Compound; Space group; Case; Theory; Remark; Result
bcc Cr(100) slab; -; Cr-terminated, with Cr beneath; r2SCAN meta-GGA; -; moment within spheres of topmost atoms (Cr) 3.31 μB
magnesium zinc oxide (Mg₂ZnO₃); P-3m1; zinc vacancy (V_Zn); r²SCAN with HSE06 band edges; -; "transition level above valence band (-1/-2) 1.13 eV; transition level below conduction band (-1/-2) 3.84 eV"
Ni₃Sn₄ intermetallic; C2/m; dilute solid solution of iron; r2SCAN meta-GGA; it replaces Ni; "heat of solution at saturation 0.58 eV; change of volume 4.1 Å³ per solute atom; solute moment 2.6 μB"
ordered GeTe₀.₅Se₀.₅; Pm; fluorine at the selenium position (F_Se), growth conditions most conducive to defect formation; r²SCAN+rVV10 with HSE06 band edges; -; formation energy with Fermi level in mid gap 1.18 eV
c-In₂O₃; -; fluorine interstitial (Fᵢ); PBE0; F_i can rearrange into a lower defect; transition level above valence band (0/-1) 1.37 eV
strontium calcium phosphide (Sr₂CaP₂); Ibam; phosphorus vacancy (V_P); HSE06 hybrid DFT; -; "transition level above valence band (+2/+1) 0.70 eV; transition level below conduction band (+2/+1) 1.26 eV; transition level above valence band (+1/0) 1.64 eV; transition level below conduction band (+1/0) 0.32 eV"
InGaZnO4; P2/m; Zn on Ga's site next to a vacancy of In, an ordered alloy; HSE06 hybrid DFT; "Zn_Ga–v_In(+1) can rearrange into a lower defect; the host may rearrange around Zn_Ga–v_In(+1); a lower state of Zn_Ga–v_In(+1) may be missing; Zn_Ga–v_In can rearrange into a lower defect; shallow levels aren't counted"; highest stable charge 1 e
barium lanthanum fluoride (Ba₄La₃F₁₇); P1; fluorine vacancy (V_F), Wyckoff site 1a, x = 0.52, y = -0.0, z = 0.83; r²SCAN with HSE06 band edges; further charges may be stable; "unpaired electrons (charge +1) 0.00; unpaired electrons (charge 0) 1"
Ba0.257Ca0.743F2; Fm-3m; random alloy; r2SCAN meta-GGA; -; "mixing energy 45.0 meV/atom; interaction parameter 0.706 eV per shared site; density 3.80 g/cm³; volume above Vegard's law 0.8 %"
β-PbO; -; one oxygen and one lead atom with their lattice sites swapped, charge: 0; r²SCAN+rVV10; ends as another defect, in which an exchanged atom lies far from the site that it was given; energy to exchange two nearby atoms 8.08 eV
scandium sulfide (Sc₂S₃); Fddd; oxygen at the sulfur position (O_S), 16e site at (0.37, 0.12, 0.12), most favorable growth conditions for the defect; r²SCAN with HSE06 band edges; -; formation energy with Fermi level in mid gap 0.89 eV
Ba2PdCu; R3m; -; r²SCAN+rVV10; -; formation energy -0.30 eV/atom
Sc₃Ir₄Al intermetallic; Pmmm; (011) surface, ScIr-terminated, with IrAl beneath; r2SCAN meta-GGA; -; work function 3.32 eV
Ti₂Ga intermetallic; P6₃/mmc; one gallium and one titanium atom with their lattice sites swapped, charge: 0; r2SCAN meta-GGA; -; energy to exchange two nearby atoms 1.57 eV
silver gold indium oxide (AgAuIn₂O₄); P-6m2; hydrogen interstitial (Hᵢ); r²SCAN with HSE06 band edges; -; "transition level above valence band (+1/0) 0.66 eV; transition level below conduction band (+1/0) 0.07 eV"
wurtzite ZnO; P63mc; Al on Zn's site next to a vacancy of O; PBE0; -; transition level above valence band (+3/+1) 2.00 eV